Computed values

When ScNiGa2 [Cmcm, orthorhombic] (structure optimized with r2SCAN, axes chosen so that b > c > a) is calculated with HSE06 + Boltzmann transport with a constant mean free path (remark: the same calculation in r2SCAN missed its lab check), the ordinary Hall coefficient R0 at 295 K in a weak field parallel to a (negative for electron-like carriers) is 1.58 ×10⁻¹⁰ m³/C, the low-field Hall coefficient R0 for H ∥ b at T = 295 K is 6.73 ×10⁻¹⁰ m³/C, the low-field ordinary Hall coefficient RH at 295 K for B ∥ c is 2.59 ×10⁻¹⁰ m³/C and the low-field ordinary Hall constant at 295 K, averaged over field directions (positive if hole-like) is 3.63 ×10⁻¹⁰ m³/C. When YHg [Pm-3m, cubic] (r2SCAN-relaxed structure) is calculated with r2SCAN with spin–orbit coupling + Boltzmann transport with a constant relaxation time (remark: the same calculation in r2SCAN missed its lab check on Hall coefficients for a constant mean free path; the mean Hall coefficient's sign depends on the scattering that is assumed), the initial slope dρ_H/dB of the ordinary Hall resistivity at 295 K (negative if electron-like) is -1.65 ×10⁻¹⁰ m³/C. When LuMo6S8 [R-3] (r2SCAN structure) is calculated with PBEsol + Boltzmann transport with a constant relaxation time (remark: the same calculation in r2SCAN missed its lab check on Hall coefficients for a constant mean free path; so anisotropic that a polycrystal's value can lie far from the mean), the ordinary Hall coefficient R0 at 295 K in a weak field parallel to a (negative for electron-like carriers) is 12.9 ×10⁻¹⁰ m³/C, the low-field ordinary Hall coefficient RH at 295 K for B ∥ c is 56.4 ×10⁻¹⁰ m³/C and the low-field ordinary Hall constant at 295 K, averaged over field directions (positive if hole-like) is 27.4 ×10⁻¹⁰ m³/C. We ran r2SCAN + Boltzmann transport with a constant relaxation time on Na2PdH2 [I4/mmm, tetragonal] (r2SCAN-relaxed structure) (remark: this method missed its lab check on Hall coefficients for a constant mean free path; so anisotropic that a polycrystal's value can lie far from the mean) and found that its ordinary Hall coefficient R0 at 295 K in a weak field parallel to a (negative for electron-like carriers) is -99.6 ×10⁻¹⁰ m³/C, its low-field ordinary Hall coefficient RH at 295 K for B ∥ c is -12.8 ×10⁻¹⁰ m³/C and its low-field ordinary Hall constant at 295 K, averaged over field directions (positive if hole-like) is -70.7 ×10⁻¹⁰ m³/C. We ran r2SCAN with spin–orbit coupling + Boltzmann transport with a constant mean free path on anti-ThCr2Si2-type La2BiO2 (r2SCAN-relaxed structure) (remark: the same calculation in r2SCAN missed its lab check; so anisotropic that a polycrystal's value can lie far from the mean; numerically unsure, as it hardly conducts in one direction) and found that its ordinary Hall coefficient R0 at 295 K in a weak field parallel to a (negative for electron-like carriers) is 18.4 ×10⁻¹⁰ m³/C, its low-field ordinary Hall coefficient RH at 295 K for B ∥ c is -0.427 ×10⁻¹⁰ m³/C and its low-field ordinary Hall constant at 295 K, averaged over field directions (positive if hole-like) is 12.1 ×10⁻¹⁰ m³/C. When SrSnP [P4/nmm, tetragonal] (r2SCAN-relaxed structure) is calculated with r2SCAN with spin–orbit coupling + Boltzmann transport with a constant mean free path (remark: the same calculation in r2SCAN missed its lab check; without dispersion, so weakly bound layers or chains may lie too far apart; so anisotropic that a polycrystal's value can lie far from the mean), the ordinary Hall coefficient R0 at 295 K in a weak field parallel to a (negative for electron-like carriers) is 2.13 ×10⁻¹⁰ m³/C, the low-field ordinary Hall coefficient RH at 295 K for B ∥ c is -2.78 ×10⁻¹⁰ m³/C and the low-field ordinary Hall constant at 295 K, averaged over field directions (positive if hole-like) is 0.492 ×10⁻¹⁰ m³/C. When Pt2CuAl [P4/mmm, tetragonal] (r2SCAN-relaxed structure) is calculated with LAK + Boltzmann transport with a constant mean free path (remark: the same calculation in r2SCAN missed its lab check), the ordinary Hall coefficient R0 at 295 K in a weak field parallel to a (negative for electron-like carriers) is 3.41 ×10⁻¹⁰ m³/C, the low-field ordinary Hall coefficient RH at 295 K for B ∥ c is 9.26 ×10⁻¹⁰ m³/C and the low-field ordinary Hall constant at 295 K, averaged over field directions (positive if hole-like) is 5.36 ×10⁻¹⁰ m³/C. We ran PBEsol + Boltzmann transport with electron-phonon scattering on LiPtGa2 [Fm-3m] (remark: the same calculation in r2SCAN missed its lab check on Hall coefficients for a constant mean free path) and found that its initial slope dρ_H/dB of the ordinary Hall resistivity at 295 K (negative if electron-like) is 1.21 ×10⁻¹⁰ m³/C and its phonon-limited Hall mobility μH at 295 K is 12 cm²/Vs. When MgPt5P [P4/mmm] (r2SCAN structure) is calculated with HSE06 + Boltzmann transport with a constant relaxation time (remark: the same calculation in r2SCAN missed its lab check on Hall coefficients for a constant mean free path), the ordinary Hall coefficient R0 at 295 K in a weak field parallel to a (negative for electron-like carriers) is 3.98 ×10⁻¹⁰ m³/C, the low-field ordinary Hall coefficient RH at 295 K for B ∥ c is 1.17 ×10⁻¹⁰ m³/C and the low-field ordinary Hall constant at 295 K, averaged over field directions (positive if hole-like) is 3.04 ×10⁻¹⁰ m³/C. When Y2ReC2 [Pnma, orthorhombic] (after r2SCAN structural relaxation, unit cell with b < a < c) is calculated with LAK + Boltzmann transport with a constant relaxation time (remark: the same calculation in r2SCAN missed its lab check on Hall coefficients for a constant mean free path; the mean Hall coefficient's sign depends on the scattering that is assumed), the ordinary Hall coefficient R0 at 295 K in a weak field parallel to a (negative for electron-like carriers) is -7.91 ×10⁻¹⁰ m³/C, the low-field Hall coefficient R0 for H ∥ b at T = 295 K is 10.8 ×10⁻¹⁰ m³/C, the low-field ordinary Hall coefficient RH at 295 K for B ∥ c is -9.52 ×10⁻¹⁰ m³/C and the low-field ordinary Hall constant at 295 K, averaged over field directions (positive if hole-like) is -2.20 ×10⁻¹⁰ m³/C. When Ba3Pt4Al4 [Cmcm, orthorhombic] (after r2SCAN structural relaxation, unit cell with b < a < c) is calculated with r2SCAN with spin–orbit coupling + Boltzmann transport with a constant mean free path (remark: the same calculation in r2SCAN missed its lab check), the ordinary Hall coefficient R0 at 295 K in a weak field parallel to a (negative for electron-like carriers) is -9.92 ×10⁻¹⁰ m³/C, the low-field Hall coefficient R0 for H ∥ b at T = 295 K is -8.30 ×10⁻¹⁰ m³/C, the low-field ordinary Hall coefficient RH at 295 K for B ∥ c is 8.39 ×10⁻¹⁰ m³/C and the low-field ordinary Hall constant at 295 K, averaged over field directions (positive if hole-like) is -3.28 ×10⁻¹⁰ m³/C. We ran PBEsol + Boltzmann transport with a constant relaxation time on La5Ni2Al3 [Cmcm, orthorhombic] (relaxed using the r2SCAN functional, b the shortest axis and a the longest) (remark: the same calculation in r2SCAN missed its lab check on Hall coefficients for a constant mean free path; the mean Hall coefficient's sign depends on the scattering that is assumed) and found that its ordinary Hall coefficient R0 at 295 K in a weak field parallel to a (negative for electron-like carriers) is 0.508 ×10⁻¹⁰ m³/C, its low-field Hall coefficient R0 for H ∥ b at T = 295 K is -5.30 ×10⁻¹⁰ m³/C, its low-field ordinary Hall coefficient RH at 295 K for B ∥ c is -1.73 ×10⁻¹⁰ m³/C and its low-field ordinary Hall constant at 295 K, averaged over field directions (positive if hole-like) is -2.17 ×10⁻¹⁰ m³/C.